Relaxed structures from a DFT study of an O vacancy near the interface of nitrided SiO2 on the polar faces of 4H-SiC

They can include metastable forms and reference structures, such as a clean host or a free molecule. Learned potentials proposed many of the starting structures, and made any amorphous part.

A reaction's end (C83H6N14O61Si122), relaxed in r2SCAN:
286
Lattice="11.0972 0 0 -0.4268 11.089 0 -0.4669 -0.38 26.8402" pbc="T T T"
C 8.008 0.721 0.526
C 2.051 2.071 0.706
C 6.36 6.533 0.743
C 3.31 7.302 0.677
C 0.229 7.961 0.66
C 10.154 2.949 0.784
N 5.427 9.587 0.85
N 5.027 1.399 0.91
C 1.244 5.075 0.86
N 8.397 8.806 0.867
N 2.473 10.269 0.928
N 10.567 10.989 0.884
N 7.119 3.629 0.953
N 4.216 4.304 0.963
N 9.277 5.84 0.984
Si 7.125 10.029 1.236
Si 9.751 1.151 1.296
Si 6.704 1.924 1.333
Si 5.049 7.874 1.265
Si 2.017 8.569 1.308
Si 10.068 9.306 1.276
Si 4.161 10.78 1.347
Si 1.599 0.341 1.354
Si 3.78 2.608 1.35
Si 0.789 3.348 1.413
Si 8.802 4.154 1.41
Si 5.865 4.797 1.425
Si 2.97 5.534 1.419
Si -0.133 6.268 1.449
Si 8.073 7.095 1.382
C 1.599 0.402 3.24
C 9.704 1.158 3.2
C 6.731 1.883 3.226
C 3.734 2.617 3.247
C 5.014 7.8 3.182
C 2.013 8.522 3.209
C 10.147 9.264 3.192
C 7.15 10.056 3.167
C 4.163 10.76 3.235
C 0.767 3.358 3.279
C 8.854 4.114 3.28
C 5.877 4.854 3.289
C 2.905 5.59 3.284
C -0.098 6.314 3.3
C 8.002 7.083 3.258
Si 6.72 8.326 3.841
Si 3.73 9.034 3.847
Si 8.858 10.513 3.83
Si 6.297 0.168 3.862
Si 3.308 0.897 3.879
Si 0.321 1.631 3.872
Si 8.428 2.38 3.873
Si 5.447 3.117 3.885
Si 2.475 3.856 3.9
Si 10.569 4.589 3.905
Si 7.579 5.356 3.903
Si 4.605 6.092 3.891
Si 1.613 6.815 3.892
Si 9.711 7.566 3.887
Si 0.742 9.764 3.858
C 8.855 10.515 5.738
C 6.295 0.173 5.764
C 3.309 0.908 5.774
C 0.32 1.642 5.764
C 8.432 2.386 5.767
C 5.451 3.129 5.773
C 2.467 3.87 5.783
C 10.569 4.605 5.785
C 7.577 5.361 5.784
C 4.6 6.101 5.777
C 1.608 6.828 5.782
C 9.707 7.574 5.775
C 6.714 8.319 5.75
C 3.729 9.04 5.756
C 0.746 9.771 5.758
Si 1.6 0.406 6.385
Si 9.709 1.146 6.377
Si 6.726 1.896 6.398
Si 3.746 2.637 6.395
Si 0.755 3.372 6.392
Si 8.853 4.122 6.387
Si 5.871 4.862 6.402
Si 2.895 5.601 6.399
Si -0.107 6.343 6.391
Si 7.997 7.089 6.397
Si 5.013 7.823 6.4
Si 2.027 8.551 6.407
Si 10.136 9.295 6.395
Si 7.147 10.036 6.388
Si 4.16 10.765 6.396
C 1.602 0.409 8.269
C 9.708 1.149 8.258
C 6.723 1.907 8.289
C 3.749 2.649 8.274
C 0.754 3.382 8.274
C 8.846 4.137 8.259
C 5.864 4.87 8.29
C 2.895 5.609 8.279
C -0.113 6.358 8.268
C 7.997 7.095 8.29
C 5.009 7.826 8.294
C 2.024 8.559 8.308
C 10.137 9.308 8.292
C 7.144 10.041 8.285
C 4.157 10.771 8.295
Si 10.111 2.884 8.848
Si -0.099 -0.057 8.925
Si 8.005 0.677 8.917
Si 5.012 1.412 8.921
Si 2.051 2.125 8.875
Si 7.147 3.643 8.911
Si 4.161 4.374 8.93
Si 1.18 5.143 8.874
Si 9.286 5.86 8.905
Si 6.289 6.596 8.926
Si 3.305 7.328 8.944
Si 0.31 8.072 8.938
Si 8.43 8.822 8.925
Si 5.438 9.543 8.934
Si 2.449 10.283 8.946
C 2.058 2.122 10.739
C 10.101 2.892 10.698
C 1.178 5.162 10.738
C -0.094 -0.039 10.837
C 8.004 0.692 10.817
C 5.002 1.419 10.815
C 7.152 3.659 10.8
C 4.16 4.383 10.84
C 9.288 5.872 10.799
C 6.289 6.604 10.824
C 8.431 8.84 10.821
C 5.432 9.54 10.839
C 3.295 7.327 10.854
C 0.298 8.078 10.851
C 2.444 10.285 10.864
Si 0.746 3.389 11.14
Si 9.722 1.204 11.433
Si 6.708 1.934 11.408
Si 3.718 2.655 11.45
Si 8.882 4.14 11.392
Si 8.005 7.109 11.42
Si 7.139 10.06 11.447
Si 1.608 0.45 11.501
Si 5.878 4.881 11.458
Si 2.858 5.596 11.476
Si -0.108 6.338 11.47
Si 5.001 7.809 11.487
Si 2.002 8.553 11.487
Si 10.133 9.339 11.476
Si 4.162 10.782 11.466
C 0.745 3.385 12.866
C 9.732 1.239 13.349
C 6.682 1.957 13.263
C 8.919 4.15 13.281
C 8.008 7.127 13.288
C 7.133 10.077 13.336
C 3.699 2.673 13.364
C 5.913 4.897 13.373
C 2.834 5.563 13.415
C -0.117 6.32 13.428
C 4.98 7.785 13.414
C 1.984 8.548 13.376
C 10.124 9.379 13.392
C 4.173 10.776 13.367
C 1.611 0.476 13.505
Si 6.312 0.249 13.948
Si 0.371 1.9 13.898
Si 8.394 2.464 13.851
Si 2.223 3.799 13.878
Si -0.371 4.454 13.868
Si 7.672 5.397 13.895
Si 3.7 9.047 13.945
Si 3.364 0.949 14.011
Si 5.435 3.195 13.968
Si 4.561 6.023 14.046
Si 9.684 7.646 13.954
Si 6.711 8.332 13.963
Si 8.812 10.624 13.962
Si 1.577 6.791 14.076
Si 0.731 9.8 14.083
C 0.733 3.37 15.187
H 8.311 2.571 15.302
H 6.726 8.326 15.446
O 7.946 5.496 15.519
O 3.705 1.032 15.631
O 3.489 8.981 15.572
O 8.587 10.782 15.597
N 6.412 0.552 15.669
N 5.412 3.175 15.731
O 4.54 5.729 15.689
N 9.495 7.827 15.67
N 0.742 9.467 15.836
N 1.627 6.832 15.859
Si 5.131 1.537 16.278
H 0.734 3.355 16.278
Si 2.137 8.469 16.315
Si 8.959 6.377 16.429
Si 7.919 0.461 16.559
Si 4.996 4.538 16.72
O 10.323 5.483 16.695
Si -0.625 8.816 16.707
H 9.459 2.308 16.822
Si 0.593 6.28 17.161
N 8.749 1.762 17.278
O 6.097 5.208 17.711
O 0.018 7.704 17.719
O 3.903 3.933 17.81
O 8.179 6.817 17.751
O 9.747 9.706 17.849
O 4.981 1.566 17.897
O 2.587 8.425 17.851
O 6.931 10.808 17.876
H 8.365 2.255 18.069
O 1.136 5.639 18.575
Si 6.868 6.341 18.56
Si 4.002 2.584 18.727
O 0.308 0.626 18.848
O 2.543 1.921 18.918
O 5.953 7.64 18.876
Si 9.998 10.479 19.244
Si 7.474 0.059 19.441
Si 2.411 8.783 19.407
O 2.111 10.374 19.453
Si 1.751 0.701 19.586
O 8.999 -0.252 19.853
O 7.449 5.696 19.912
O 7.346 1.613 19.966
Si 0.648 6.306 20.013
O 5.887 10.174 20.006
O 10.119 6.089 20.117
O 1.309 7.798 20.081
O 3.821 8.534 20.143
Si 5.42 8.618 20.054
O 4.576 2.788 20.215
O -0.373 9.81 20.574
O 8.914 3.741 20.788
Si 8.791 5.38 20.75
O 1.432 0.862 21.185
Si 7.876 2.554 21.214
O 1.205 5.594 21.365
O 6.051 8.098 21.447
Si 5.114 2.572 21.719
O 6.557 3.303 21.8
Si 0.222 10.666 21.84
O 5.436 1.034 22.148
O 8.548 5.99 22.222
O 7.694 10.119 22.173
O 8.543 1.624 22.359
Si 6.602 9.027 22.648
O 10.534 0.015 22.795
O 4.013 3.107 22.757
O 1.282 9.891 22.794
Si 8.95 0.172 22.955
Si 1.305 5.745 22.969
O 2.357 6.885 23.414
O 5.393 9.812 23.367
O 1.834 4.336 23.533
Si 7.731 6.455 23.523
Si 5.306 0.236 23.553
O 7.345 8.013 23.622
O 6.39 5.56 23.673
O -0.085 6.112 23.701
O 3.741 0.198 23.866
Si 3.187 3.63 24.032
Si 2.062 10.328 24.153
O 8.563 -0.043 24.53
O 4.607 7.269 24.63
O 6.135 0.933 24.78
O 4.175 4.648 24.806
Si 5.292 5.808 24.821
O 8.648 6.343 24.826
Si 3.013 7.487 24.755
O 2.605 9.023 24.907
O 2.661 2.491 25.047
O 1.541 0.085 25.142
Si 10.176 6.003 25.085
O -0.036 2.08 25.194
O 8.325 2.351 25.299
Si 7.611 0.873 25.484
O 10.117 4.419 25.457
Si 1.446 1.613 25.675
Si 9.783 2.878 25.804
O 2.558 6.687 26.101
O -0.278 7.145 26.087
O 6.129 5.861 26.195
H 0.832 4.697 26.611

A reaction's end (C83H6N14O61Si122), relaxed in HSE06:
286
Lattice="11.0972 0 0 -0.4268 11.089 0 -0.4669 -0.38 26.8402" pbc="T T T"
C 7.98 0.695 0.555
C 2.023 2.057 0.728
C 3.279 7.291 0.71
C 0.196 7.94 0.702
C 10.12 2.936 0.819
C 6.327 6.515 0.769
C 1.204 5.054 0.886
N 8.365 8.78 0.916
N 5.397 9.56 0.896
N 10.535 10.964 0.921
N 4.998 1.371 0.952
N 7.086 3.603 0.997
N 4.185 4.279 0.999
N 9.238 5.819 1.037
N 2.441 10.243 0.966
Si 9.72 1.128 1.326
Si 5.017 7.85 1.311
Si 10.037 9.281 1.32
Si 7.095 10.001 1.278
Si 1.569 0.319 1.378
Si 6.674 1.896 1.37
Si 3.752 2.583 1.387
Si 0.756 3.326 1.444
Si 2.936 5.512 1.444
Si 8.036 7.071 1.429
Si 1.982 8.545 1.357
Si 4.13 10.752 1.389
Si 8.766 4.13 1.457
Si 5.833 4.773 1.457
Si -0.171 6.244 1.491
C 9.674 1.126 3.229
C 4.983 7.766 3.222
C 10.116 9.231 3.23
C 7.12 10.022 3.205
C 1.569 0.372 3.267
C 6.702 1.848 3.26
C 3.704 2.584 3.279
C 0.737 3.326 3.31
C 8.822 4.08 3.321
C 5.847 4.822 3.322
C 2.873 5.558 3.312
C -0.13 6.28 3.34
C 7.968 7.05 3.301
C 1.982 8.49 3.25
C 4.132 10.726 3.272
Si 6.267 0.133 3.896
Si 3.277 0.862 3.909
Si 0.29 1.597 3.899
Si 8.398 2.344 3.906
Si 5.418 3.082 3.914
Si 2.444 3.822 3.928
Si 10.538 4.552 3.94
Si 7.547 5.321 3.94
Si 4.574 6.055 3.923
Si 1.581 6.779 3.926
Si 9.679 7.531 3.924
Si 6.689 8.291 3.88
Si 3.699 8.998 3.883
Si 0.712 9.732 3.89
Si 8.829 10.479 3.862
C 6.266 0.128 5.795
C 3.28 0.863 5.8
C 0.29 1.597 5.79
C 8.402 2.34 5.797
C 5.423 3.083 5.801
C 2.437 3.825 5.81
C 10.539 4.558 5.817
C 7.548 5.314 5.819
C 4.571 6.053 5.808
C 1.577 6.78 5.814
C 9.678 7.527 5.808
C 6.686 8.272 5.786
C 3.701 8.993 5.787
C 0.717 9.726 5.786
C 8.826 10.47 5.767
Si 1.571 0.36 6.407
Si 9.68 1.099 6.404
Si 6.698 1.849 6.427
Si 3.718 2.59 6.42
Si 0.726 3.324 6.419
Si 8.823 4.073 6.418
Si 5.842 4.813 6.433
Si 2.866 5.553 6.426
Si -0.139 6.293 6.423
Si 7.97 7.039 6.431
Si 4.985 7.774 6.428
Si 1.997 8.503 6.432
Si 10.107 9.248 6.422
Si 7.119 9.989 6.417
Si 4.131 10.719 6.422
C 1.574 0.354 8.286
C 9.68 1.092 8.282
C 6.697 1.851 8.316
C 3.723 2.593 8.297
C 0.725 3.325 8.301
C 8.817 4.076 8.289
C 5.839 4.809 8.321
C 2.868 5.551 8.303
C -0.145 6.296 8.3
C 7.973 7.03 8.325
C 4.983 7.766 8.319
C 1.995 8.499 8.328
C 10.109 9.249 8.315
C 7.118 9.982 8.31
C 4.129 10.715 8.317
Si -0.127 -0.116 8.942
Si 7.977 0.617 8.942
Si 4.987 1.355 8.943
Si 2.025 2.067 8.893
Si 10.081 2.825 8.875
Si 7.123 3.581 8.946
Si 1.154 5.084 8.897
Si 9.257 5.787 8.949
Si 8.402 8.759 8.947
Si 4.135 4.316 8.955
Si 6.262 6.535 8.952
Si 3.278 7.268 8.963
Si 0.281 8.009 8.958
Si 5.411 9.484 8.952
Si 2.419 10.224 8.958
C 10.073 2.821 10.724
C -0.12 -0.108 10.845
C 7.979 0.62 10.837
C 4.981 1.354 10.834
C 2.036 2.056 10.753
C 7.129 3.584 10.84
C 1.157 5.094 10.758
C 6.265 6.532 10.846
C 8.404 8.763 10.838
C 4.138 4.317 10.863
C 9.261 5.775 10.857
C 3.269 7.258 10.868
C 0.267 8.002 10.865
C 5.404 9.472 10.851
C 2.411 10.216 10.865
Si 0.72 3.321 11.148
Si 9.696 1.133 11.448
Si 6.691 1.86 11.444
Si 7.98 7.03 11.444
Si 1.58 0.383 11.504
Si 3.696 2.589 11.464
Si 8.852 4.031 11.473
Si 5.857 4.809 11.484
Si 2.835 5.529 11.496
Si -0.129 6.259 11.498
Si 4.976 7.74 11.497
Si 1.973 8.483 11.488
Si 10.107 9.268 11.475
Si 7.111 9.986 11.459
Si 4.127 10.715 11.459
C 0.719 3.315 12.872
C 9.723 1.151 13.342
C 6.656 1.864 13.301
C 7.99 7.038 13.307
C 7.101 9.995 13.344
C 4.117 10.698 13.345
C 3.678 2.605 13.374
C 8.886 3.999 13.415
C 5.899 4.819 13.396
C 2.815 5.491 13.435
C 4.957 7.711 13.419
C 1.954 8.474 13.372
C 10.102 9.295 13.38
C 1.585 0.406 13.489
C -0.135 6.234 13.453
Si 6.23 0.145 13.932
Si 0.352 1.821 13.889
Si 2.201 3.723 13.881
Si -0.385 4.362 13.91
Si 7.659 5.309 13.936
Si 9.67 7.567 13.949
Si 3.67 8.974 13.925
Si 8.802 10.54 13.943
Si 3.327 0.881 14.007
Si 8.366 2.272 14.035
Si 5.415 3.115 13.986
Si 6.691 8.25 13.973
Si 4.546 5.95 14.054
Si 1.562 6.728 14.088
Si 0.702 9.736 14.06
C 0.739 3.281 15.182
H 6.704 8.243 15.453
O 3.469 8.967 15.546
O 3.639 0.982 15.629
O 7.965 5.436 15.55
O 8.567 10.784 15.572
N 6.292 0.419 15.662
O 4.556 5.67 15.694
N 9.496 7.77 15.659
N 5.411 3.105 15.753
N 0.705 9.439 15.806
N 1.65 6.824 15.868
Si 7.935 0.895 16.032
Si 5.065 1.466 16.285
H 0.753 3.261 16.269
Si 2.112 8.479 16.285
Si 9.015 6.308 16.416
Si 5.036 4.502 16.733
O 10.409 5.458 16.661
Si 10.453 8.775 16.688
Si 0.637 6.289 17.178
O 7.893 1.069 17.625
O 6.136 5.197 17.712
O 0.03 7.701 17.717
O 3.94 3.938 17.826
O 8.306 6.703 17.774
O 2.542 8.539 17.815
O 9.694 9.646 17.82
O 4.915 1.524 17.902
H 10.204 3.862 17.933
H -0.315 2.344 17.953
N 10.153 2.98 18.42
Si 6.923 6.357 18.514
O 1.169 5.694 18.613
O 6.08 7.733 18.609
O 0.466 0.477 18.667
Si 4.016 2.597 18.746
O 2.539 1.986 18.951
Si 7.677 0.537 19.134
O 6.156 10.401 19.208
Si 10.038 10.476 19.158
H 10.536 3.133 19.343
Si 2.549 8.873 19.376
Si 1.793 0.713 19.561
Si 5.652 8.905 19.644
O 2.226 10.442 19.561
O 9.09 -0.006 19.662
O 7.445 5.845 19.946
O 4.066 8.758 19.889
Si 0.704 6.416 20.034
O 7.391 1.817 20.08
O 10.161 6.255 20.132
O 1.5 7.854 20.098
O 4.614 2.824 20.218
O -0.422 9.838 20.545
Si 8.814 5.572 20.769
O 8.932 3.953 20.922
O 1.325 0.927 21.107
O 6.307 8.515 21.062
Si 7.906 2.754 21.308
O 1.191 5.686 21.401
Si 5.127 2.649 21.735
Si 0.174 10.723 21.798
O 6.537 3.429 21.879
O 7.657 10.441 22.099
O 5.451 1.117 22.156
O 8.579 6.205 22.224
Si 6.643 9.245 22.442
O 8.615 1.863 22.466
O 10.525 0.109 22.772
O 3.986 3.141 22.752
O 1.25 9.976 22.756
Si 8.963 0.369 22.975
Si 1.286 5.788 23.007
O 5.342 9.847 23.178
O 7.325 8.201 23.426
Si 5.29 0.255 23.513
O 1.833 4.376 23.532
Si 7.729 6.656 23.496
O 2.332 6.925 23.465
O 6.403 5.747 23.687
O 3.73 0.224 23.843
O -0.1 6.113 23.76
Si 3.187 3.68 24.036
Si 2.025 10.388 24.125
O 8.598 0.029 24.534
O 4.573 7.344 24.694
O 6.13 0.859 24.782
O 4.195 4.708 24.771
Si 5.288 5.894 24.836
O 8.639 6.582 24.809
Si 2.977 7.547 24.798
O 2.535 9.077 24.896
O 1.514 0.165 25.107
O 2.65 2.561 25.075
Si 10.112 6.059 25.112
O -0.049 2.193 25.234
O 8.27 2.36 25.366
Si 7.594 0.862 25.51
O 9.942 4.483 25.487
Si 1.428 1.674 25.688
Si 9.725 2.919 25.843
O 2.532 6.744 26.143
O 6.096 5.889 26.227
O -0.301 7.136 26.151
H 0.773 4.683 26.636

A reaction's end (C83H6N14O61Si122), relaxed in HSE06:
286
Lattice="11.0972 0 0 -0.4268 11.089 0 -0.4669 -0.38 26.8402" pbc="T T T"
C 8.012 0.714 0.539
C 2.056 2.068 0.719
C 6.357 6.529 0.75
C 3.312 7.3 0.685
C 0.226 7.952 0.665
C 10.155 2.943 0.803
N 5.03 1.393 0.931
C 1.243 5.07 0.876
N 8.396 8.801 0.889
N 5.427 9.581 0.873
N 2.474 10.262 0.947
N 10.568 10.982 0.903
N 7.12 3.623 0.973
N 4.218 4.298 0.983
N 9.274 5.835 1.005
Si 9.752 1.143 1.312
Si 6.706 1.918 1.349
Si 5.048 7.869 1.286
Si 2.015 8.562 1.322
Si 10.069 9.299 1.292
Si 7.126 10.023 1.255
Si 1.601 0.335 1.367
Si 3.784 2.603 1.369
Si 0.791 3.343 1.428
Si 8.801 4.149 1.429
Si 5.866 4.792 1.441
Si 2.971 5.531 1.433
Si 8.07 7.09 1.397
Si 4.162 10.774 1.368
Si -0.136 6.262 1.466
C 9.705 1.152 3.212
C 6.733 1.877 3.239
C 5.013 7.795 3.196
C 2.012 8.517 3.22
C 10.148 9.258 3.203
C 7.15 10.051 3.18
C 1.599 0.398 3.251
C 3.734 2.612 3.26
C 0.768 3.353 3.292
C 8.854 4.108 3.294
C 5.878 4.849 3.302
C 2.905 5.586 3.296
C -0.099 6.309 3.314
C 7.999 7.078 3.271
C 4.163 10.755 3.25
Si 8.859 10.507 3.839
Si 6.298 0.163 3.873
Si 3.308 0.891 3.889
Si 0.321 1.625 3.881
Si 8.429 2.374 3.883
Si 5.448 3.111 3.893
Si 2.475 3.852 3.909
Si 10.569 4.583 3.915
Si 7.579 5.351 3.913
Si 4.605 6.087 3.901
Si 1.612 6.81 3.901
Si 9.71 7.561 3.896
Si 6.719 8.321 3.851
Si 3.729 9.028 3.857
Si 0.743 9.758 3.867
C 8.855 10.509 5.743
C 6.295 0.168 5.771
C 3.309 0.903 5.78
C 0.32 1.637 5.77
C 8.432 2.381 5.773
C 5.452 3.124 5.779
C 2.467 3.866 5.788
C 10.569 4.6 5.791
C 7.577 5.356 5.791
C 4.6 6.096 5.784
C 1.608 6.823 5.788
C 9.706 7.569 5.78
C 6.713 8.315 5.757
C 3.728 9.034 5.763
C 0.746 9.765 5.763
Si 1.6 0.4 6.387
Si 9.709 1.14 6.379
Si 6.726 1.891 6.402
Si 3.746 2.632 6.397
Si 0.756 3.367 6.394
Si 8.853 4.117 6.389
Si 5.871 4.857 6.405
Si 2.895 5.596 6.401
Si -0.108 6.338 6.393
Si 7.996 7.085 6.401
Si 5.013 7.818 6.404
Si 2.026 8.546 6.411
Si 10.136 9.29 6.398
Si 7.147 10.031 6.392
Si 4.16 10.76 6.399
C 1.602 0.403 8.267
C 9.707 1.143 8.256
C 6.722 1.902 8.289
C 3.749 2.644 8.273
C 0.754 3.377 8.274
C 8.845 4.132 8.258
C 5.863 4.865 8.29
C 2.895 5.604 8.278
C -0.114 6.353 8.266
C 7.996 7.09 8.29
C 5.008 7.82 8.295
C 2.023 8.553 8.308
C 10.137 9.302 8.291
C 7.143 10.036 8.285
C 4.156 10.765 8.295
Si 10.11 2.879 8.842
Si -0.099 -0.063 8.922
Si 8.004 0.672 8.914
Si 5.011 1.406 8.918
Si 2.052 2.119 8.87
Si 7.146 3.638 8.907
Si 4.16 4.369 8.928
Si 1.18 5.139 8.869
Si 9.285 5.855 8.902
Si 6.288 6.591 8.924
Si 3.305 7.322 8.941
Si 0.309 8.066 8.936
Si 8.429 8.817 8.922
Si 5.437 9.538 8.932
Si 2.449 10.277 8.944
C 2.059 2.115 10.73
C 10.099 2.886 10.688
C 1.178 5.159 10.729
C -0.094 -0.044 10.83
C 8.003 0.687 10.809
C 5.001 1.413 10.808
C 7.151 3.654 10.794
C 4.159 4.378 10.834
C 9.288 5.867 10.793
C 6.288 6.598 10.818
C 3.294 7.321 10.847
C 0.296 8.073 10.844
C 8.431 8.835 10.815
C 5.431 9.534 10.833
C 2.442 10.279 10.858
Si 0.745 3.384 11.117
Si 9.721 1.199 11.421
Si 6.707 1.929 11.396
Si 3.717 2.65 11.44
Si 8.882 4.134 11.382
Si 5.878 4.875 11.45
Si 8.005 7.104 11.409
Si 7.137 10.055 11.438
Si 1.607 0.445 11.493
Si 2.857 5.591 11.468
Si -0.108 6.333 11.462
Si 5 7.803 11.479
Si 2 8.547 11.476
Si 10.132 9.335 11.466
Si 4.161 10.777 11.457
C 0.744 3.38 12.842
C 6.679 1.953 13.248
C 9.733 1.235 13.33
C 8.921 4.143 13.267
C 8.008 7.123 13.274
C 7.13 10.073 13.323
C 3.696 2.67 13.35
C 5.914 4.892 13.362
C 2.832 5.556 13.404
C -0.119 6.313 13.415
C 4.979 7.777 13.402
C 1.981 8.54 13.363
C 10.122 9.375 13.379
C 4.171 10.77 13.354
C 1.609 0.471 13.49
Si 8.394 2.456 13.832
Si -0.37 4.446 13.847
Si 6.309 0.247 13.933
Si 0.369 1.896 13.872
Si 2.218 3.792 13.856
Si 7.675 5.393 13.879
Si 9.684 7.641 13.939
Si 6.711 8.327 13.946
Si 3.697 9.04 13.929
Si 8.809 10.622 13.946
Si 3.363 0.945 13.993
Si 5.432 3.19 13.955
Si 4.559 6.014 14.034
Si 1.574 6.785 14.062
Si 0.73 9.794 14.065
C 0.731 3.363 15.154
H 8.309 2.554 15.284
H 6.728 8.322 15.427
O 7.959 5.492 15.498
O 3.704 1.029 15.609
O 3.483 8.972 15.553
O 8.581 10.793 15.577
N 6.409 0.556 15.65
N 5.405 3.173 15.716
O 4.535 5.716 15.674
N 9.498 7.823 15.654
N 1.623 6.826 15.844
N 0.741 9.46 15.812
H 0.731 3.344 16.243
Si 5.125 1.536 16.259
Si 2.131 8.462 16.291
Si 8.964 6.373 16.411
Si 7.917 0.478 16.534
Si 4.995 4.533 16.709
O 10.327 5.481 16.678
Si -0.619 8.81 16.688
H 9.438 2.345 16.806
Si 0.592 6.279 17.148
N 8.73 1.79 17.249
O 6.096 5.209 17.694
O 8.178 6.809 17.728
O 0.019 7.701 17.7
O 3.914 3.928 17.808
O 2.578 8.43 17.826
O 9.773 9.708 17.832
O 4.971 1.561 17.875
O 6.941 10.824 17.852
H 8.361 2.246 18.067
Si 6.874 6.334 18.544
O 1.129 5.639 18.564
Si 4.001 2.574 18.716
O 0.304 0.632 18.844
O 2.541 1.916 18.902
O 5.963 7.63 18.871
Si 10.008 10.474 19.232
Si 7.486 0.054 19.418
Si 2.411 8.784 19.381
O 2.102 10.371 19.432
Si 1.749 0.699 19.573
O 9.002 -0.278 19.829
O 7.463 5.689 19.891
O 7.367 1.602 19.955
Si 0.649 6.307 20.004
Si 5.423 8.619 20.033
O 5.897 10.169 19.972
O 10.124 6.082 20.118
O 1.314 7.797 20.058
O 3.824 8.54 20.107
O 4.569 2.757 20.209
O -0.364 9.819 20.567
Si 8.795 5.372 20.741
O 8.913 3.735 20.78
O 1.438 0.864 21.171
Si 7.877 2.547 21.203
O 1.203 5.615 21.366
O 6.039 8.115 21.436
Si 5.112 2.559 21.712
O 6.553 3.292 21.775
Si 0.224 10.678 21.832
O 5.439 1.03 22.161
O 8.543 5.975 22.214
O 7.695 10.126 22.168
O 8.538 1.627 22.356
Si 6.606 9.031 22.635
O 10.532 0.029 22.778
O 4.021 3.101 22.752
O 1.278 9.914 22.798
Si 8.95 0.178 22.951
Si 1.306 5.742 22.97
O 2.349 6.881 23.431
O 5.408 9.812 23.371
O 1.848 4.33 23.506
Si 7.738 6.453 23.516
Si 5.316 0.231 23.563
O 7.356 8.009 23.591
O 6.399 5.563 23.691
O -0.076 6.09 23.722
O 3.754 0.186 23.881
Si 3.194 3.629 24.023
Si 2.062 10.334 24.157
O 8.57 -0.039 24.526
O 4.601 7.266 24.623
O 6.146 0.921 24.791
O 4.178 4.648 24.796
Si 5.29 5.811 24.826
O 8.658 6.355 24.816
Si 3.011 7.488 24.764
O 2.59 9.019 24.904
O 2.659 2.501 25.047
O 1.55 0.096 25.149
Si 10.176 5.999 25.099
O -0.027 2.094 25.216
O 8.334 2.34 25.319
Si 7.62 0.864 25.493
O 10.101 4.421 25.485
Si 1.454 1.621 25.686
Si 9.786 2.876 25.826
O 2.577 6.702 26.122
O -0.285 7.134 26.112
O 6.103 5.87 26.212
H 0.825 4.692 26.629
